{"formula": "AlPt2Y", "sg": "R-3m", "xc": "HSE06", "electronic DOS in a window of about ±0.2 eV centered on the Fermi energy [states/eV per atom]": 0.431, "Fermi velocity averaged over the Fermi surface [10⁵ m/s]": 6.687}
{"formula": "NiZnMg2", "sg": "P4/mmm", "xc": "HISS", "electronic DOS in a window of about ±0.2 eV centered on the Fermi energy [states/eV per atom]": 0.288}
{"formula": "CdPd6Hf", "sg": "P4/mmm", "case": "on the lattice of HfPd6In", "xc": "LDA", "electronic DOS in a window of about ±0.2 eV centered on the Fermi energy [states/eV per atom]": 0.696}
{"formula": "V2MoCr", "sg": "F-43m", "case": "+3% biaxial strain in the (001) plane", "xc": "HSE12s", "electronic DOS in a window of about ±0.2 eV centered on the Fermi energy [states/eV per atom]": 0.789, "Fermi velocity averaged over the Fermi surface [10⁵ m/s]": 5.264, "strain energy [meV atom⁻¹]": 26.06, "⟨σ∥⟩ (tension positive) [GPa]": 11.27}
{"formula": "Bi2AuNi", "sg": "P-3m1", "case": "on the lattice of NiAuSn2", "xc": "r2SCAN", "electronic DOS in a window of about ±0.2 eV centered on the Fermi energy [states/eV per atom]": 0.388}
{"formula": "PdBaGe3", "sg": "I4mm", "case": "at 1 GPa", "xc": "SCAN", "electronic DOS in a window of about ±0.2 eV centered on the Fermi energy [states/eV per atom]": 0.363}
{"formula": "AlCo3Mn2", "sg": "Cmmm", "case": "+0.75% biaxial strain in the (100) plane", "xc": "PBEsol", "electronic DOS in a window of about ±0.2 eV centered on the Fermi energy [states/eV per atom]": 0.443, "electron spin polarization in an energy window around EF [%]": 88.53, "max. atomic spin moment ms [Bohr magnetons]": 2.643, "strain energy [meV atom⁻¹]": 1.699, "⟨σ∥⟩ (tension positive) [GPa]": 3.235}
{"formula": "Al2Ga2N3P", "sg": "Cm", "xc": "BLYP", "electronic DOS in a window of about ±0.2 eV centered on the Fermi energy [states/eV per atom]": 0.031}
{"formula": "SrSb", "sg": "Immm", "xc": "PBEsol", "electronic DOS in a window of about ±0.2 eV centered on the Fermi energy [states/eV per atom]": 0.250, "Fermi velocity averaged over the Fermi surface [10⁵ m/s]": 3.812}
{"formula": "Rh3RuMo2Si2", "sg": "I4mm", "case": "-1.6% uniaxial strain along [110]", "xc": "v2-sregTM", "electronic DOS in a window of about ±0.2 eV centered on the Fermi energy [states/eV per atom]": 0.456}
{"formula": "RhPtScMg", "sg": "F-43m", "xc": "LDA", "remark": "doubtful", "electronic DOS in a window of about ±0.2 eV centered on the Fermi energy [states/eV per atom]": 0.418}
{"formula": "Sc4SnO2Se", "sg": "P-6m2", "xc": "PBEsol", "electronic DOS in a window of about ±0.2 eV centered on the Fermi energy [states/eV per atom]": 0.397, "VRH shear modulus G [GPa]": 73.80, "Young's modulus E in the Hill approximation [GPa]": 183.5, "elastic stiffness coefficient c11 [GPa]": 202.0, "elastic stiffness coefficient c12 [GPa]": 71.25, "elastic stiffness coefficient c13 [GPa]": 76.67}
{"formula": "Ge2Sn3", "sg": "Imma", "xc": "PBEsol", "electronic DOS in a window of about ±0.2 eV centered on the Fermi energy [states/eV per atom]": 0.111, "VRH shear modulus G [GPa]": 25.83, "Young's modulus E in the Hill approximation [GPa]": 65.97, "Poisson's ratio (Hill)": 0.277, "empirical-model Hv [GPa]": 3.900, "isotropic aggregate VP [km/s]": 3.874}
{"formula": "Cu4Nb", "sg": "I4/m", "xc": "r2SCAN", "electronic DOS in a window of about ±0.2 eV centered on the Fermi energy [states/eV per atom]": 0.613}
{"formula": "Co2CaGe2", "sg": "I4/mmm", "xc": "LAK", "electronic DOS in a window of about ±0.2 eV centered on the Fermi energy [states/eV per atom]": 0.339}
{"formula": "GaSc2P", "sg": "Cmcm", "case": "+0.5% biaxial strain in the (001) plane", "xc": "optPBE-vdW", "electronic DOS in a window of about ±0.2 eV centered on the Fermi energy [states/eV per atom]": 0.575, "strain energy [meV atom⁻¹]": 0.382, "⟨σ∥⟩ (tension positive) [GPa]": 0.619}
{"formula": "Sc3GeSe2", "sg": "Immm", "case": "+3% uniaxial strain along [100], other dimensions held", "xc": "r2SCAN", "electronic DOS in a window of about ±0.2 eV centered on the Fermi energy [states/eV per atom]": 0.349, "strain energy [meV atom⁻¹]": 8.443, "axial stress under uniaxial loading (tensile positive) [GPa]": 4.192}
{"formula": "VO", "sg": "R-3m", "xc": "HSE06", "electronic DOS in a window of about ±0.2 eV centered on the Fermi energy [states/eV per atom]": 0.506, "Fermi velocity averaged over the Fermi surface [10⁵ m/s]": 6.210}
{"formula": "NbMo7", "sg": "Cmmm", "xc": "LDA", "electronic DOS in a window of about ±0.2 eV centered on the Fermi energy [states/eV per atom]": 0.596}
{"formula": "ZnSe", "sg": "P6_3/mmc", "xc": "rSCAN", "electronic DOS in a window of about ±0.2 eV centered on the Fermi energy [states/eV per atom]": 0.080, "energy relative to zinc blende [meV atom⁻¹]": 339.8}
{"formula": "PtRhGe", "sg": "F-43m", "xc": "r2SCAN+SOC", "electronic DOS in a window of about ±0.2 eV centered on the Fermi energy [states/eV per atom]": 0.354}
{"formula": "HfZr2N", "sg": "Immm", "xc": "LDA (VWN)", "electronic DOS in a window of about ±0.2 eV centered on the Fermi energy [states/eV per atom]": 0.585, "Fermi velocity averaged over the Fermi surface [10⁵ m/s]": 3.688}
{"formula": "MoTiNb2", "sg": "Cmm2", "case": "on the lattice of Nb2WMo", "xc": "HSE06", "electronic DOS in a window of about ±0.2 eV centered on the Fermi energy [states/eV per atom]": 0.966, "Fermi velocity averaged over the Fermi surface [10⁵ m/s]": 3.870}
{"formula": "NbW3", "sg": "Pmm2", "xc": "HSE06", "remark": "doubtful", "electronic DOS in a window of about ±0.2 eV centered on the Fermi energy [states/eV per atom]": 0.576}